Calculated properties

We ran HSE06@PBE on LaBiAl2O6 (R32, No. 155) (biaxially strained by -1% in the (0001) plane) and found that its calculated band gap is 4.0 eV.

When HZO (P-4m2, No. 115) (biaxially strained by +2% in the (001) plane) is calculated with GW (G0W0@PBE), the calculated band gap is 5.5 eV.

We ran optB88-vdW on Bi2RuVO6 (P4/mmm, No. 123) and found that its calculated band gap is 0.0 eV.

We ran HSE03 on GeSiO4 (C2, No. 5) and found that its calculated band gap is 5.9 eV.